Computed values

* bare rutile SnO2(110), ordered monolayer of the phosphonic acid C11H25O4P (R-PO(OH)2 → RPO3H* + H*, R = 11-hydroxyundecyl, H* on a surface anion): optB88-vdW on rev-vdW-DF2 geometries (remark: not checked against measurements; sensitive to the slab's thickness; a small difference, which magnifies errors; at one density or more, not every molecule is bonded to the surface; at one density or more, a proton has passed between the heads, so the equation gives their average form) grafting energy per additional molecule between grafting densities of 3.11 and 4.66 nm⁻² (negative = favourable) -2.8 eV
* clean aluminum (111) surface, ordered monolayer of the sulfonic acid C6H6O3S (R-SO3H → RSO3* + ½ H2, R = phenyl): optB88-vdW on rev-vdW-DF2 geometries (remark: not checked against measurements; a thicker slab binds a little more weakly; a small difference, which magnifies errors) grafting energy per additional molecule between grafting densities of 3.63 and 4.15 nm⁻² (negative = favourable) -2.7 eV, grafting energy per additional molecule between grafting densities of 4.15 and 4.84 nm⁻² (negative = favourable) -2.5 eV
* bare anatase TiO2(101), ordered monolayer of the sulfonic acid C10H5F17O3S (R-SO3H → RSO3* + H*, R = 1H,1H,2H,2H-perfluorodecyl, H* on a surface anion): r²SCAN+rVV10 on rev-vdW-DF2 geometries (remark: not checked against measurements; a small difference, which magnifies errors) grafting energy per additional molecule between grafting densities of 2.07 and 2.58 nm⁻² (negative = favourable) -3.1 eV, grafting energy per additional molecule between grafting densities of 2.58 and 3.45 nm⁻² (negative = favourable) -2.4 eV